Computed values

| Compound | Symmetry | Functional | Result |
|---|---|---|---|
| AsSe$_4$Y$_5$ | Immm | r2SCAN | imaginary dielectric function ε$_2$ (interband only) at 0.5 eV 5.4; imaginary dielectric function ε$_2$ (interband only) at 0.75 eV 1.7; imaginary dielectric function ε$_2$ (interband only) at 1 eV 1.1; imaginary dielectric function ε$_2$ (interband only) at 1.25 eV 1.1; imaginary dielectric function ε$_2$ (interband only) at 1.5 eV 1.2; imaginary dielectric function ε$_2$ (interband only) at 2 eV 1.2 |
| AlNi$_6$Zr | P4/mmm | r2SCAN | imaginary dielectric function ε$_2$ (interband only) at 0.5 eV 24; imaginary dielectric function ε$_2$ (interband only) at 0.75 eV 33; imaginary dielectric function ε$_2$ (interband only) at 1 eV 40; imaginary dielectric function ε$_2$ (interband only) at 1.25 eV 45; imaginary dielectric function ε$_2$ (interband only) at 1.5 eV 44; imaginary dielectric function ε$_2$ (interband only) at 2 eV 33 |
| Mn2MoAl | Fm-3m | r2SCAN | imaginary dielectric function ε$_2$ (interband only) at 0.5 eV 24; imaginary dielectric function ε$_2$ (interband only) at 0.75 eV 28; imaginary dielectric function ε$_2$ (interband only) at 1 eV 23; imaginary dielectric function ε$_2$ (interband only) at 1.25 eV 23; imaginary dielectric function ε$_2$ (interband only) at 1.5 eV 21; imaginary dielectric function ε$_2$ (interband only) at 2 eV 17 |
| Ir$_3$Ru$_4$ | P6$_3$/m | r2SCAN | imaginary dielectric function ε$_2$ (interband only) at 0.5 eV 114; imaginary dielectric function ε$_2$ (interband only) at 0.75 eV 58; imaginary dielectric function ε$_2$ (interband only) at 1 eV 43; imaginary dielectric function ε$_2$ (interband only) at 1.25 eV 42; imaginary dielectric function ε$_2$ (interband only) at 1.5 eV 41; imaginary dielectric function ε$_2$ (interband only) at 2 eV 44 |
| GaLa$_4$Ni | C2/c | r2SCAN | imaginary dielectric function ε$_2$ (interband only) at 3 eV 11; imaginary dielectric function ε$_2$ (interband only) at 5 eV 5.6 |
| IrNbPtRh | Pmmm | r2SCAN | imaginary dielectric function ε$_2$ (interband only) at 3 eV 38; imaginary dielectric function ε$_2$ (interband only) at 5 eV 8.8 |
| Cu$_2$Si$_2$Tb | I4/mmm | r2SCAN | imaginary dielectric function ε$_2$ (interband only) at 0.5 eV 17; imaginary dielectric function ε$_2$ (interband only) at 0.75 eV 18; imaginary dielectric function ε$_2$ (interband only) at 1 eV 16; imaginary dielectric function ε$_2$ (interband only) at 1.25 eV 16; imaginary dielectric function ε$_2$ (interband only) at 1.5 eV 19; imaginary dielectric function ε$_2$ (interband only) at 2 eV 18 |
| Cu$_5$GaLa$_2$ | Cmcm | r2SCAN | imaginary dielectric function ε$_2$ (interband only) at 0.5 eV 100; imaginary dielectric function ε$_2$ (interband only) at 0.75 eV 59; imaginary dielectric function ε$_2$ (interband only) at 1 eV 43; imaginary dielectric function ε$_2$ (interband only) at 1.25 eV 31; imaginary dielectric function ε$_2$ (interband only) at 1.5 eV 24; imaginary dielectric function ε$_2$ (interband only) at 2 eV 13 |
| Mg$_4$PdSn | C2/c | r2SCAN | imaginary dielectric function ε$_2$ (interband only) at 0.5 eV 85; imaginary dielectric function ε$_2$ (interband only) at 0.75 eV 55; imaginary dielectric function ε$_2$ (interband only) at 1 eV 42; imaginary dielectric function ε$_2$ (interband only) at 1.25 eV 39; imaginary dielectric function ε$_2$ (interband only) at 1.5 eV 38; imaginary dielectric function ε$_2$ (interband only) at 2 eV 24 |
| HfMnTi$_2$ | Immm | r2SCAN | imaginary dielectric function ε$_2$ (interband only) at 0.5 eV 36; imaginary dielectric function ε$_2$ (interband only) at 0.75 eV 34; imaginary dielectric function ε$_2$ (interband only) at 1 eV 31; imaginary dielectric function ε$_2$ (interband only) at 1.25 eV 27; imaginary dielectric function ε$_2$ (interband only) at 1.5 eV 25; imaginary dielectric function ε$_2$ (interband only) at 2 eV 30 |
| CaCo$_4$P$_4$Zr | P4/mmm | r2SCAN | imaginary dielectric function ε$_2$ (interband only) at 0.5 eV 38; imaginary dielectric function ε$_2$ (interband only) at 0.75 eV 30; imaginary dielectric function ε$_2$ (interband only) at 1 eV 27; imaginary dielectric function ε$_2$ (interband only) at 1.25 eV 22; imaginary dielectric function ε$_2$ (interband only) at 1.5 eV 20; imaginary dielectric function ε$_2$ (interband only) at 2 eV 16 |
| Ba$_2$Pt$_6$SiZn | R$\bar{3}$m | r2SCAN | imaginary dielectric function ε$_2$ (interband only) at 0.5 eV 53; imaginary dielectric function ε$_2$ (interband only) at 0.75 eV 30; imaginary dielectric function ε$_2$ (interband only) at 1 eV 23; imaginary dielectric function ε$_2$ (interband only) at 1.25 eV 21; imaginary dielectric function ε$_2$ (interband only) at 1.5 eV 19; imaginary dielectric function ε$_2$ (interband only) at 2 eV 20 |
| AlFeTi$_2$ | P4/mmm | r2SCAN | imaginary dielectric function ε$_2$ (interband only) at 3 eV 18; imaginary dielectric function ε$_2$ (interband only) at 5 eV 7.0 |
| Cu$_8$Mg | I4/mmm | r2SCAN | imaginary dielectric function ε$_2$ (interband only) at 3 eV 6.2; imaginary dielectric function ε$_2$ (interband only) at 5 eV 6.4 |
| Ca5IrAu2 | Pbam | r2SCAN | imaginary dielectric function ε$_2$ (interband only) at 3 eV 4.7; imaginary dielectric function ε$_2$ (interband only) at 5 eV 4.6 |
| Al$_{11}$Mg | P6/mmm | r2SCAN | imaginary dielectric function ε$_2$ (interband only) at 0.5 eV 240; imaginary dielectric function ε$_2$ (interband only) at 0.75 eV 133; imaginary dielectric function ε$_2$ (interband only) at 1 eV 95; imaginary dielectric function ε$_2$ (interband only) at 1.25 eV 50; imaginary dielectric function ε$_2$ (interband only) at 1.5 eV 32; imaginary dielectric function ε$_2$ (interband only) at 2 eV 17 |
| Ag$_4$Au$_2$Pd | Cmmm | r2SCAN | imaginary dielectric function ε$_2$ (interband only) at 3 eV 7.3; imaginary dielectric function ε$_2$ (interband only) at 5 eV 4.5 |
| In$_2$SnZn$_2$ | P2/m | r2SCAN | imaginary dielectric function ε$_2$ (interband only) at 0.5 eV 95; imaginary dielectric function ε$_2$ (interband only) at 0.75 eV 68; imaginary dielectric function ε$_2$ (interband only) at 1 eV 67; imaginary dielectric function ε$_2$ (interband only) at 1.25 eV 56; imaginary dielectric function ε$_2$ (interband only) at 1.5 eV 38; imaginary dielectric function ε$_2$ (interband only) at 2 eV 19 |
| AgSe$_2$ | Pa$\bar{3}$ | r2SCAN | imaginary dielectric function ε$_2$ (interband only) at 3 eV 5.4; imaginary dielectric function ε$_2$ (interband only) at 5 eV 5.8 |
| Sn$_4$Sr$_5$ | C2/m | r2SCAN | imaginary dielectric function ε$_2$ (interband only) at 0.5 eV 6.2; imaginary dielectric function ε$_2$ (interband only) at 0.75 eV 7.3; imaginary dielectric function ε$_2$ (interband only) at 1 eV 7.3; imaginary dielectric function ε$_2$ (interband only) at 1.25 eV 12; imaginary dielectric function ε$_2$ (interband only) at 1.5 eV 13; imaginary dielectric function ε$_2$ (interband only) at 2 eV 17 |
| AgNSr$_2$ | Cmcm | r2SCAN | imaginary dielectric function ε$_2$ (interband only) at 0.5 eV 3.2; imaginary dielectric function ε$_2$ (interband only) at 0.75 eV 0.96; imaginary dielectric function ε$_2$ (interband only) at 1 eV 2.9; imaginary dielectric function ε$_2$ (interband only) at 1.25 eV 12; imaginary dielectric function ε$_2$ (interband only) at 1.5 eV 17; imaginary dielectric function ε$_2$ (interband only) at 2 eV 14 |
| Ca2LaAl6 | P6/mmm | r2SCAN | imaginary dielectric function ε$_2$ (interband only) at 3 eV 12; imaginary dielectric function ε$_2$ (interband only) at 5 eV 5.6 |
| Al$_8$Hf$_3$Mo | R3m | r2SCAN | imaginary dielectric function ε$_2$ (interband only) at 3 eV 19; imaginary dielectric function ε$_2$ (interband only) at 5 eV 12 |
| BaBiIn$_2$ | Cmcm | r2SCAN+rVV10 | imaginary dielectric function ε$_2$ (interband only) at 0.5 eV 24; imaginary dielectric function ε$_2$ (interband only) at 0.75 eV 22; imaginary dielectric function ε$_2$ (interband only) at 1 eV 26; imaginary dielectric function ε$_2$ (interband only) at 1.25 eV 16; imaginary dielectric function ε$_2$ (interband only) at 1.5 eV 13; imaginary dielectric function ε$_2$ (interband only) at 2 eV 15 |
| NbZnZr$_2$ | P4/mmm | r2SCAN | imaginary dielectric function ε$_2$ (interband only) at 0.5 eV 62; imaginary dielectric function ε$_2$ (interband only) at 0.75 eV 54; imaginary dielectric function ε$_2$ (interband only) at 1 eV 39; imaginary dielectric function ε$_2$ (interband only) at 1.25 eV 28; imaginary dielectric function ε$_2$ (interband only) at 1.5 eV 18; imaginary dielectric function ε$_2$ (interband only) at 2 eV 18 |
| Ir7Pt | Fm-3m | r2SCAN | imaginary dielectric function ε$_2$ (interband only) at 3 eV 17; imaginary dielectric function ε$_2$ (interband only) at 5 eV 6.3 |
| La2Ir4AuSb3 | P-4m2 | r2SCAN | imaginary dielectric function ε$_2$ (interband only) at 3 eV 12; imaginary dielectric function ε$_2$ (interband only) at 5 eV 8.6 |
| Bi$_4$Cd$_2$SrYb | I4mm | r2SCAN+rVV10 | imaginary dielectric function ε$_2$ (interband only) at 3 eV 20; imaginary dielectric function ε$_2$ (interband only) at 5 eV 5.9 |
| CuMgZn$_3$ | Cmcm | r2SCAN | imaginary dielectric function ε$_2$ (interband only) at 3 eV 8.1; imaginary dielectric function ε$_2$ (interband only) at 5 eV 3.2 |
| In$_3$PdRh$_2$ | P$\bar{3}$m1 | r2SCAN | imaginary dielectric function ε$_2$ (interband only) at 3 eV 9.7; imaginary dielectric function ε$_2$ (interband only) at 5 eV 9.9 |
| Ti3WNi2 | P4/mmm | r2SCAN | imaginary dielectric function ε$_2$ (interband only) at 3 eV 18; imaginary dielectric function ε$_2$ (interband only) at 5 eV 11 |
| Mg$_2$PtSr$_2$ | C2/c | r2SCAN | imaginary dielectric function ε$_2$ (interband only) at 3 eV 5.7; imaginary dielectric function ε$_2$ (interband only) at 5 eV 2.6 |